Simulation summary

Task: estimate the r2SCAN with hybrid band edges result for a film of Si0.6Zr0.4O1.22N0.52 on 4H-SiC (remark: a learned potential made the glass).
Answer: hole tunneling barrier 1.318 eV

Q: What does r2SCAN with HSE06 band edges give for Al2O3 with a crystalline ScTaN2 metal gate, interfacial oxygen 4.5 nm⁻² (remark: a learned potential made the glass; doubtful)?
A: The Schottky barrier height for holes is 3.423 eV.

Task: estimate the r2SCAN with HSE06 band edges result for Al2O3 with a Ru3Sr metal gate (remark: a learned potential made the glass; doubtful).
Answer: Schottky barrier height for holes 5.06 eV

Task: estimate the r2SCAN with HSE06 band edges result for HfSiO4 with a NiPb metal gate (remark: a learned potential made the glass; doubtful).
Answer: Schottky barrier height for holes 4.471 eV

Q: What does r2SCAN+rVV10 with HSE06 band edges give for I4/mmm MoSi2(110) on Cmc21 Bi2SiO5(100) (remark: this method failed a lab check: a barrier's change between two metals on one substrate)?
A: The Schottky barrier height for holes is 2.74 eV.

Task: estimate the r2SCAN with HSE06 band edges result for HfO2 with a largely disordered PtY metal gate (remark: a learned potential made the glass; doubtful).
Answer: Schottky barrier height for holes 4.427 eV

Q: What does r2SCAN+rVV10 with HSE06 band edges give for P4/mmm CoPt(100) on R-3m Bi2Se3(0001) (remark: this method failed a lab check: a barrier's change between two metals on one substrate)?
A: The Schottky barrier height for holes is 0.09 eV.

Q: What does r2SCAN with HSE06 band edges give for Co3Pt on amorphous SiO2 (remark: a learned potential made the glass; doubtful)?
A: The Schottky barrier height for holes is 4.731 eV.

Q: What does r2SCAN with HSE06 band edges give for ZrO2 with a crystalline HfMg metal gate, interfacial oxygen 2 nm⁻² (remark: a learned potential made the glass; doubtful)?
A: The Schottky barrier height for holes is 4.355 eV.

Task: estimate the r2SCAN with HSE06 band edges result for HfO2 with a crystalline Zr3HfN4 metal gate, interfacial oxygen 2 nm⁻² (remark: a learned potential made the glass; doubtful).
Answer: Schottky barrier height for holes 4.091 eV

Q: What does r2SCAN with HSE06 band edges give for ZrO2 with a crystalline Zr3Nb metal gate, interfacial oxygen 4.5 nm⁻² (remark: a learned potential made the glass; doubtful)?
A: The Schottky barrier height for holes is 4.265 eV.

Q: What does r2SCAN with HSE06 band edges give for crystalline Mo3HfN4 on amorphous Al2O3 with 7 O/nm² between them (remark: a learned potential made the glass; doubtful)?
A: The Schottky barrier height for holes is 4.013 eV.

Task: estimate the r2SCAN with HSE06 band edges result for HfO2 with a crystalline TaV metal gate, interfacial oxygen 2 nm⁻² (remark: a learned potential made the glass; doubtful).
Answer: Schottky barrier height for holes 4.097 eV

Q: What does r2SCAN with HSE06 band edges give for Al2O3 with a crystalline IrRe metal gate, interfacial oxygen 7 nm⁻² (remark: a learned potential made the glass; doubtful)?
A: The Schottky barrier height for holes is 2.675 eV.

Q: What does r2SCAN with HSE06 band edges give for Al2O3 with a largely disordered LuTi metal gate, interfacial oxygen 2 nm⁻² (remark: a learned potential made the glass; doubtful)?
A: The Schottky barrier height for holes is 5.001 eV.

Task: estimate the r2SCAN with HSE06 band edges result for HfO2 with a crystalline TaAlC2 metal gate, interfacial oxygen 7 nm⁻² (remark: a learned potential made the glass; doubtful).
Answer: Schottky barrier height for holes 4.221 eV